* vapor-phase elimination of atomic Cl from TeOCl2 to give TeOCl: ωB97M-V//ωB97X-D3(BJ) (remark: not checked against measurements) D_0 2.58 eV
* gas-phase dissociation TiCl3(OMe) → TiCl2(OMe) + Cl: B2GP-PLYP-D3(BJ)//ωB97X-D3(BJ) (remark: not checked against measurements) D_0 4.14 eV
* gas-phase dissociation SiH2(OiPr) → SiH2 + OiPr: CCSD(T)//ωB97X-D3(BJ) (remark: not checked against measurements) D_0 3.81 eV
* vapor-phase elimination of atomic F from SiFClBrI to give SiClBrI: CCSD(T)//ωB97X-D3(BJ) (remark: not checked against measurements) D_0 6.43 eV
* the gas-phase dissociation CoCp(CO)2 → CoCp(CO) + CO: B2GP-PLYP-D3(BJ)//ωB97X-D3(BJ) (remark: not checked against measurements; the double hybrid and the other functionals disagree) D_0 2.58 eV
* gas-phase dissociation RuCp(allyl) → RuCp + allyl: B2GP-PLYP-D3(BJ)//ωB97X-D3(BJ) (remark: not checked against measurements) D_0 4.10 eV
* vapor-phase elimination of atomic O from TiOCl to give TiCl: CCSD(T)//ωB97X-D3(BJ) (remark: not checked against measurements; some of this molecule's thresholds have a large triples correction) D_0 7.22 eV
* gas-phase SH homolysis to S and H: CCSD(T)//ωB97X-D3(BJ) (remark: not checked against measurements) D_0 3.59 eV
* the gas-phase dissociation InH2F → InH2 + F: B2GP-PLYP-D3(BJ)//ωB97X-D3(BJ) (remark: not checked against measurements) D_0 5.07 eV
* gas-phase dissociation ZnCl(NMe2) → Zn(NMe2) + Cl: PBE0-D3(BJ)//ωB97X-D3(BJ) (remark: not checked against measurements) D_0 4.53 eV
* the gas-phase dissociation SnH(OMe)3 → SnH(OMe)2 + OCH3: B2GP-PLYP-D3(BJ)//ωB97X-D3(BJ) (remark: not checked against measurements) D_0 3.28 eV
* the gas-phase dissociation BCl2(O2CH) → BCl(O2CH) + Cl: ωB97M-V//ωB97X-D3(BJ) (remark: not checked against measurements) D_0 4.41 eV